Computed values

Calculations on a surface N atom (bonded to 2 H and Si, and to Zr of the adsorbate; 0.2 Å above the adsorbate-free surface's top heavy atom) beside the adsorbed product of the step N-H* + Zr(NMe2)4 → N-Zr(NMe2)3* + HNMe2 on β-Si3N4(0001) with 6.0 NH2 and 6.0 NH per nm² (coverage 0.67 per nm²) with r2SCAN+rVV10 (remark: the product may have lower forms) yield a min. N-H bond distance of 1.01 angstrom, a longest N-H bond distance of 1.02 angstrom, a N–Si bond length of 1.76 angstrom and a N–Zr bond length to the adsorbate of 2.65 angstrom.